r2SCAN meta-GGA predicts that an interstitial sulfur atom in TiSi2 (No. 63) (additional low-energy S_i geometry, neighbours Si ×3 and Ti ×2, nearest pristine-lattice Si site at 1.36 Å) has a net Bader charge of sulfur of -1.81 e and a S Bader volume of 16.8 Å³. r2SCAN meta-GGA gives an interstitial sulfur atom in IrSi (No. 62) (ground-state configuration, 1 Si and 3 Ir around S, matrix Si forced out of lattice positions) a net Bader charge of sulfur of -0.74 e and a S Bader volume of 14.2 Å³. r2SCAN meta-GGA predicts that an interstitial sulfur atom in ZrSi2 (No. 63) (another low-energy site, S kicks out an Si and takes its site, S next to 3 Si and 4 Zr, host Si displaced off lattice sites, 0.42 Å from the nearest ideal Si site) has a net Bader charge of sulfur of -1.20 e and a S Bader volume of 18.8 Å³. r2SCAN meta-GGA predicts that an interstitial sulfur atom in TiSi (No. 62) (ground-state configuration, S adjacent to 4 Ti and 4 Si) has a net Bader charge of sulfur of -1.48 e and a S Bader volume of 15.4 Å³.